Computed values

PBE0-D3(BJ)/SMD//B3LYP-D4 gives the aqueous cleavage of the Si-O bond of Si(OSi(OH)3)2F-OSi(OH)3 (a cluster model of SiO2) by F⁻ (3 further explicit waters, etchant at 1 mol/L, associative path) (remark: this method missed its lab check; the change with temperature is unreliable) a log₁₀(k_TST/s⁻¹) per bond (80 °C, [etchant] = 1 M) of 0.8. ωB97M-V/C-PCM//B3LYP-D4 gives NH₂O⁻-induced splitting of Ge(SiH₃)(OH)₂-SiH₃ (SiGe model cluster) at its Ge–Si bond under aqueous conditions (3 further explicit waters, etchant at 1 mol/L, associative path) (remark: this method missed its lab check; the change with temperature is unreliable; ωB97M-V's barriers for Ge and SiGe are far above those from measured etch rates) a log₁₀(k_TST/s⁻¹) per bond (80 °C, [etchant] = 1 M) of 1.3.